DFT results

monoclinic BaGa2Si2O8 in C2/c by r²SCAN+rVV10 => E_coh 5.94 eV/atom
cubic HfRh3 in Pm-3m by DFT-r2SCAN => E_coh 6.45 eV/atom
CdI2-type TiCl2 by r²SCAN+rVV10 => E_coh 4.38 eV/atom
alpha-MnS in Fm-3m by DFT-r2SCAN => E_coh 4.16 eV/atom; vs experiment: cohesive energy = 773 kJ/mol (heats of formation)
EuO in Fm-3m by r²SCAN+rVV10 => E_coh 5.74 eV/atom
crednerite CuMnO2 by DFT-r2SCAN => E_coh 4.71 eV/atom
Rb4Ge(P2S6)2 in C2/c by r²SCAN+rVV10 => E_coh 3.60 eV/atom
tetragonal La4InSbS9 in P4_12_12 by r²SCAN+rVV10 => E_coh 5.23 eV/atom
zinc-blende AlAs in F-43m, on the r2SCAN structure by RPA => E_coh 3.69 eV/atom; vs experiment: cohesive energy = 3.78 eV per atom
cubic Co2FeGa in Fm-3m, at the r2SCAN geometry by RPA => E_coh 4.09 eV/atom
orthorhombic Cu3PS4 in Pmn2_1 by r²SCAN+rVV10 => E_coh 3.91 eV/atom
Ni2SiO4 spinel by DFT-r2SCAN => E_coh 5.58 eV/atom